DFT results

| Compound | Space group | Theory | Remark | Average nearest-neighbor distance around Cr (CN = 6) [Å] |
|---|---|---|---|---|
| CrWMo₂O₁₂ | P1, no. 1 | DFT (PBEsol) | - | 1.883 |
| CoCrFeO4 | Imma | DFT (PBE) | not the ground state | 1.994 |
| Hf₄TiCrN₆ | Cmmm, no. 65 | DFT (PBE) | - | 2.222 |
| Hf₄TiCrC₂N₄ | Amm2, no. 38 | DFT (PBEsol) | - | 2.202 |